Simulation summary

Task: estimate the r2SCAN with spin–orbit coupling result for TlMnGaF6 (space group #149).
Answer: μ_orb of Mn (spins ∥ c) 0.002 μ_B and m_orb(Mn) for M ∥ [1 −1 0] 0.002 μ_B

Task: estimate the r2SCAN with spin–orbit coupling result for TaCoNiRh (space group #47).
Answer: μ_orb of Ta (spins ∥ c) -0.010 μ_B, μ_orb of Ni (spins ∥ c) 0.011 μ_B and μ_orb of Ta (spins ∥ a) -0.008 μ_B

Q: What does r2SCAN with spin–orbit coupling give for Ag2ZnFeF7 weberite?
A: The μ_orb of Fe (spins ∥ c) is 0.013 μ_B and the Fe orbital magnetic moment (spin quantization axis along b) is 0.013 μ_B.

Task: estimate the r2SCAN with spin–orbit coupling result for ilmenite-type sodium manganese trichloride.
Answer: μ_orb of Mn (spins ∥ c) 0.004 μ_B and μ_orb of Mn (spins ∥ a) 0.004 μ_B

Q: What does r2SCAN with spin–orbit coupling give for Sr2MnSbO6 (space group I4/m)?
A: The μ_orb of Mn (spins ∥ a) is -0.004 μ_B.

Q: What does r2SCAN with spin–orbit coupling give for La2Cr2Si2N (space group C2/m)?
A: The chromium orbital moment m_orb for the [−0.05 0 1] spin direction is -0.023 μ_B and the Cr orbital magnetic moment (spin quantization axis along b) is -0.025 μ_B.

Q: What does r2SCAN with spin–orbit coupling give for Ni8RuPt2 (space group #2)?
A: The ruthenium orbital moment m_orb for the [−0.40 1 0.16] spin direction is 0.051 μ_B, the platinum orbital moment m_orb for the [−0.40 1 0.16] spin direction is 0.113 μ_B, the ruthenium orbital moment m_orb for the [1 0.48 0.27] spin direction is 0.047 μ_B and the platinum orbital moment m_orb for the [1 0.48 0.27] spin direction is 0.111 μ_B.

Task: estimate the r2SCAN with spin–orbit coupling result for Fe2Co4AlSi (space group R-3m).
Answer: μ_orb of Fe (spins ∥ c) 0.043 μ_B, μ_orb of Al (spins ∥ c) -0.002 μ_B, μ_orb of Si (spins ∥ c) -0.003 μ_B, μ_orb of Fe (spins ∥ a) 0.043 μ_B, μ_orb of Al (spins ∥ a) -0.002 μ_B and μ_orb of Si (spins ∥ a) -0.003 μ_B

Task: estimate the r2SCAN with spin–orbit coupling result for AuRuF6 (space group #12).
Answer: m_orb(Ru) for M ∥ [201] -0.014 μ_B

Task: estimate the r2SCAN with spin–orbit coupling result for WNi5Pt6 (space group #71).
Answer: μ_orb of W (spins ∥ a) 0.002 μ_B

Task: estimate the r2SCAN with spin–orbit coupling result for MgFe2O4 (magnesium ferrite) (space group #63).
Answer: μ_orb of Fe (spins ∥ a) 0.017 μ_B and Fe orbital magnetic moment (spin quantization axis along b) 0.016 μ_B

Q: What does r2SCAN with spin–orbit coupling give for CoPdPt (space group #63)?
A: The μ_orb of Co (spins ∥ c) is 0.039 μ_B, the μ_orb of Pd (spins ∥ c) is 0.024 μ_B, the μ_orb of Pt (spins ∥ c) is 0.117 μ_B, the Co orbital magnetic moment (spin quantization axis along b) is 0.055 μ_B, the Pd orbital magnetic moment (spin quantization axis along b) is 0.021 μ_B and the Pt orbital magnetic moment (spin quantization axis along b) is 0.101 μ_B.